DFT results

SevenNet-0 (machine-learned potential) run on chalcopyrite CuGaS2 (space group I-42d), Sb substituting for S, 1 in 16 finished: substitutional energy = 1.9 eV
PBEsol run on L12 Ni3Sn, Co_Ni center, 1 in 24 finished: substitutional energy = 0.6 eV
r2SCAN+D3(BJ) run on MgHgSi2P4 (space group I-4), Ag_Mg center, 1 in 8 finished: substitutional energy = 2.3 eV
r2SCAN+rVV10 run on wadsleyite (dimagnesium silicate) (space group Imma), Ag_Si center, 1 in 8 finished: substitutional energy = 12.1 eV
HSE06 run on BaAu3Ga2 (space group P6/mmm), Hg_Au center, 1 in 18 finished: substitutional energy = 0.5 eV
rev-vdW-DF2 run on HfZr2TaS8 (space group C2/m), Se substituting for S (site 3 of 4), 1 in 16 (remark: doubtful: it includes the strain energy of another functional's geometry) finished: substitutional energy = 0.6 eV
SevenNet-0 (machine-learned potential) run on Mg5Pd6Sn (space group P2/m), Li substituting for Pd (next to 7 Mg, 6 Pd and 1 Sn), 1 in 12 (remark: doubtful) finished: substitutional energy = 0.8 eV
PET-OMat-S+D3(BJ) (machine-learned potential) run on Sb4Te3 (space group C2/m), Pb_Sb center (site 4 of 4), 1 in 24 finished: substitutional energy = -0.6 eV